Computed values

Within DFT-r2SCAN, ScTaC2 (R-3m) is found to have a width of the energy window where the principal components of Re ε differ in sign of 0.00 eV, a chroma C* of 3, a lightness L* of 72, a CIE a* of 0.00, a b* component in CIE L*a*b* color space of 3 and a lowest plasma energy Ep over electric-field directions of 3.56 eV.
Bi2 I1 Se1 (R3̄m, #166) was studied in DFT-r2SCAN, where its width of the energy window where the principal components of Re ε differ in sign equals 0.00 eV, its chroma C* equals 4, its lightness L* equals 70, its CIE a* equals 1, its b* component in CIE L*a*b* color space equals -4 and its fraction of incident solar radiation absorbed by a flat surface equals 60 %.
B1 Ni4 Sc1 (P6/mmm, #191) was studied in DFT-r2SCAN, where its width of the energy window where the principal components of Re ε differ in sign equals 0.00 eV, its chroma C* equals 4, its lightness L* equals 84, its CIE a* equals -1, its b* component in CIE L*a*b* color space equals 4 and its lowest plasma energy Ep over electric-field directions equals 2.98 eV.
Within DFT-r2SCAN, Ba1 Mg1 Ni4 P4 (P4/mmm, #123) is found to have a width of the energy window where the principal components of Re ε differ in sign of 0.00 eV, a chroma C* of 10, a lightness L* of 66, a CIE a* of 10, a b* component in CIE L*a*b* color space of -3 and a lowest plasma energy Ep over electric-field directions of 2.56 eV.
1T-tantalum disulphide was studied in r2SCAN+rVV10, where its width of the energy window where the principal components of Re ε differ in sign equals 0.39 eV, its chroma C* equals 21, its lightness L* equals 70, its CIE a* equals -3, its b* component in CIE L*a*b* color space equals 21 and its lowest plasma energy Ep over electric-field directions equals 1.83 eV.
Within DFT-r2SCAN, Ir1 Mg2 Sn2 (I4₁/amd, #141) is found to have a width of the energy window where the principal components of Re ε differ in sign of 0.00 eV, a chroma C* of 2, a lightness L* of 72, a CIE a* of -2, a b* component in CIE L*a*b* color space of -1 and a lowest plasma energy Ep over electric-field directions of 3.01 eV.
Heusler Cu₂HfAl (Fm3̄m, #225) was studied in DFT-r2SCAN, where its width of the energy window where the principal components of Re ε differ in sign equals 0.00 eV, its chroma C* equals 15, its lightness L* equals 75, its CIE a* equals 2, its b* component in CIE L*a*b* color space equals 15 and its lowest plasma energy Ep over electric-field directions equals 5.82 eV.
Within r2SCAN+rVV10, Ba2 Bi2 Sn1 (Immm, #71) is found to have a width of the energy window where the principal components of Re ε differ in sign of 0.00 eV, a chroma C* of 2, a lightness L* of 76, a CIE a* of 1, a b* component in CIE L*a*b* color space of -1 and a lowest plasma energy Ep over electric-field directions of 1.74 eV.